Computed values

Zr2Ni2In [P4/mbm] / DFT-PBEsol / cell parameter a 7.117 Å / unit cell dimension c 3.302 Å / crystal density 8.233 g/cc / average nearest-neighbor distance 2.630 Å / minimum atomic pair distance r_min 2.509 Å
ScAl3N4 [Pm-3m], S substituting for N (next to 6 Al), 1-in-16 replacement / DFT-PBE / cell parameter a 4.285 Å / mean dopant–neighbour distance over the 6 closest atoms 2.332 Å / relative change in volume per atom 4.800 %
Mo3S4Se2, sheet / DFT (LDA) / cell parameter a 3.161 Å / lattice parameter b 16.41 Å / out-of-plane distance between the outermost atoms 3.269 Å
Sn3GeSi2N8 [Pm], Nb substituting for Sn (site 1 of 3), 1-in-6 replacement / DFT-PBE / cell parameter a 8.386 Å / lattice parameter b 3.201 Å / unit cell dimension c 8.414 Å / mean dopant–neighbour distance over the 4 closest atoms 1.988 Å / relative change in volume per atom 0.326 %
ZrTaAlC [P-3m1], Pb substituting for Al, Pb doping level: 12.5% / DFT-PBE / cell parameter a 3.218 Å / unit cell dimension c 14.32 Å / mean dopant–neighbour distance over the 12 closest atoms 3.121 Å / relative change in volume per atom 1.128 %
HfZrCN [R3m] / DFT-PBE / cell parameter a 3.270 Å / unit cell dimension c 16.05 Å
In3P2As [Pmm2], S substituting for P (site 3 of 3), 1 in 8 / DFT-r2SCAN / cell parameter a 4.232 Å / lattice parameter b 12.80 Å / unit cell dimension c 5.979 Å / mean dopant–neighbour distance over the 4 closest atoms 2.650 Å / relative change in volume per atom 1.431 %
Ge3Si7 [Cm] / DFT-PBE / cell parameter a 6.796 Å / lattice parameter b 3.924 Å / unit cell dimension c 16.17 Å